Calculated properties

gas-phase dissociative electron attachment e⁻ + MoCp2(OMe) → MoCp(OMe) + Cp⁻
functional: PBE0-D3(BJ)//ωB97X-D3(BJ)
remark: not checked against measurements
thermochemical threshold at 0 K: 1.37 eV

one Nb atom on a free-standing graphene membrane with a F-terminated nanopore made by removing one six-membered ring, with 6 rim atoms bearing one F each, adsorption minimum, periodically repeated 72-atom sheet
functional: r²SCAN+rVV10
vacuum level on the atom's side minus Fermi level: 3.71 eV

bond-switch-generated a-SiO<sub>2</sub> of normal density, one Ne atom, transition-state structure in the ring of 8 Si and 8 O forming one cell's limiting constriction, whose centre lies 2.15 Å from the nearest atom of the undistorted network, shortest contact 2.43 Å from guest Ne to host O
functional: r²SCAN+rVV10
remark: the glass is a bond-switching model
highest harmonic frequency of the guest (host atoms fixed): 270 cm⁻¹
2nd highest harmonic frequency of the guest (host atoms fixed): 110 cm⁻¹

low-density amorphous structure of InGaZnO<sub>4</sub> at 5.24 grams per cubic centimetre, In atom (bonded to 5 O; 3.00 Å from the defect) at an O vacancy holding two H (charge 0; as two H on metals; the missing O was bonded to 2 Ga and 1 Zn; nearest metals Zn at 1.7 Å, Ga at 2.0 Å, Ga at 2.7 Å, Zn at 2.8 Å and Zn at 3.5 Å)
functional: DFT (r2SCAN)
remark: not checked against measurements; a learned potential made the glass; includes a lasting rearrangement of the glass; with the core hole its sign may differ
ΔE<sub>B</sub>(In 1s, initial state) with respect to the pristine-film In average: 0.35 eV
change in the atom's initial-state In 1s binding energy on introducing the defect: 0.00 eV